Computed values

compound & space group & case & theory & remark & result \\
\hline
monoclinic Al$_7$BN$_8$ & Cm & Cr interstitial (Cr$_\text{i}$), alloy with ordered site occupancies & r2SCAN meta-GGA & a lower state may be missing & local moment on the Cr atom (charge +3, in its PAW sphere) 2.48 μB; local moment on the Cr atom (charge +1, in its PAW sphere) 2.47 μB; local moment on the Cr atom (charge 0, in its PAW sphere) 1.84 μB; local moment on the Cr atom (charge -1, in its PAW sphere) 1.41 μB; local moment on the Cr atom (charge -2, in its PAW sphere) 2.20 μB; local moment on the Cr atom (charge -3, in its PAW sphere) 2.64 μB \\
zircon-type ZrSiO$_4$ & - & Cr at the Zr position (CrZr) & r2SCAN meta-GGA & - & local moment on the Cr atom (charge 0, in its PAW sphere) 1.99 μB; local moment on the Cr atom (charge -1, in its PAW sphere) 2.68 μB; local moment on the Cr atom (charge -2, in its PAW sphere) 3.42 μB \\